| Crystal | Case | Method | Remark | Mean bond length ⟨r⟩ of the stretching bonds [Å] |
|---|---|---|---|---|
| amorphous SiO2 with 4.1 OH per nm² | band of the Hf-N stretch of N bonded to two C and Hf (one mode per cell) at the reacting site after the step (O)2Hf(NEtMe)2* + H2O → (O)2Hf(NEtMe)(OH)* + HNEtMe (earlier: Hf(NEtMe)4 binds at O-H and loses NEtMe as HNEtMe, then the grafted group loses NEtMe as HNEtMe to another O-H), 1.5 nm² cell | rev-vdW-DF2 | one small patch, and a learned potential made the glass; the product may have lower forms | 2.007 |
| (-111)-oriented monoclinic ZrO2 with a bare surface | band of the Mo-O stretch of O bonded to Mo and two Zr (one mode per cell) at the reacting site after the step MoO2Cl2 → MoO2Cl* + Cl*, slab model with a cell area of 1.3 nm² | DFT (PBEsol) | the product may have lower forms | 1.840 |
| uncovered (0001) face of ruthenium | band of the W-F stretch of F bonded to W (one mode per cell) at the reacting site before the step WF5* → WF4* + F* (earlier: WF6 dissociates at its bond to F), slab model with a cell area of 1.0 nm² | DFT (PBEsol) | - | 1.849 |
| bare Rh(111) | band of the antisymmetric Rh-O stretch of O bonded to C and three Rh (mixed with the skeletal bend at Rh bonded to O and 9 Rh; the lower in wavenumber of 2 such; one mode per cell) at the reacting site before the step OMe* + H* → MeOH (earlier: MeOH dissociates at a bond to H), 1.0 nm² cell | rev-vdW-DF2 | - | 2.145 |